Calculations on NaCaAlH6 (space group F-43m) with AFQMC yield a cohesion energy of 2.629 eV per atom.